Task: estimate the rVV10 result for C16H6F4N2O2 in P21/c (pressure: 6 GPa) (remark: without LO-TO splitting).
Answer: top zone-centre optical mode 3305 1/cm

Task: estimate the r2SCAN result for CuBi2F8 in C2/m (remark: doubtful).
Answer: average electron effective mass 4.79 m_0

Task: estimate the r2SCAN result for ordered In0.75Al0.25As0.5Sb0.5 in P3m1.
Answer: a 4.390 Å, lattice constant c 14.52 Å, theoretical density 5.242 g/cm³ and mean nearest-neighbor separation 2.648 Å

Q: What does MS0 give for Cs4CdSc2Cl12 in R-3m (+3.38% shear strain between [11-20] and [1-100])?
A: The calculated E_g is 4.19 eV.

Q: What does RPA@r²SCAN give for LaSH in P-6m2 (remark: doubtful: it includes the strain energy of another functional's geometry)?
A: The formation energy per atom is -1.78 eV per atom.

Task: estimate the r²SCAN+rVV10 result for VSn2S5Se in P3m1.
Answer: N(E) within ~0.2 eV of E_F 0.176 states/eV per atom, electron spin polarization in an energy window around E_F 87.94 % and maximum atom-resolved spin moment 1.381 μ_B

Task: estimate the r2SCAN result for SrHg2Ga2 in P4/nmm (-1% biaxial strain parallel to (110)).
Answer: a 4.560 Å, lattice constant c 11.32 Å, theoretical density 8.864 g/cm³, mean nearest-neighbor separation 2.830 Å, minimum first-shell coordination distance d_min of Ga 2.612 Å and longest Ga–neighbour distance in the first coordination sphere 2.752 Å

Q: What does OFR2 give for FeNi4Cu2 in C2/m?
A: The N(E) within ~0.2 eV of E_F is 0.896 states/eV per atom, the electron spin polarization in an energy window around E_F is -60.21 % and the maximum atom-resolved spin moment is 2.806 μ_B.

Q: What does MACE-MPA-0 (machine-learned potential) give for TlMgBiI6 in P312?
A: The polycrystalline shear modulus in the Voigt-Reuss-Hill approximation is 4.59 GPa, the Young's modulus (Voigt–Reuss–Hill average) is 12.11 GPa, the elastic stiffness c11 is 23.02 GPa, the elastic stiffness c12 is 11.36 GPa, the elastic stiffness c13 is 7.24 GPa and the elastic stiffness c33 is 11.43 GPa.

Q: What does TM give for CrSb2O6 in P42/mnm (remark: doubtful: it includes the strain energy of another functional's geometry)?
A: The formation energy per atom is -1.68 eV per atom.

Task: estimate the N12 result for Sr3Pb2O7 in Cmcm (remark: doubtful: it includes the strain energy of another functional's geometry).
Answer: formation energy per atom -1.83 eV per atom

Q: What does PBEsol give for Zr3Ru2Cu in P4/mmm?
A: The formation energy per atom is -0.46 eV per atom.

Task: estimate the HSE06+D3 result for arsenic trichloride in R-3 (pressure: 6 GPa).
Answer: calculated direct gap E_g,dir 4.431 eV

Task: estimate the OFR2 result for Pb2MgSeTe2 in I4/mmm.
Answer: average electron effective mass 0.21 m_0

Task: estimate the vdW-DF-cx result for ordered Sr0.25Ca0.75Po in Pm-3m (+1% biaxial strain parallel to (110)).
Answer: calculated direct gap E_g,dir 1.723 eV

Q: What does PET-OMat-S (machine-learned potential) give for Sc3CoRh2Pt6 in C2/m (-2.4% biaxial strain in the (001) plane)?
A: The elastic strain energy is 23.00 meV per atom and the average in-plane stress (σ_xx + σ_yy)/2 (tensile > 0) is -10.54 GPa.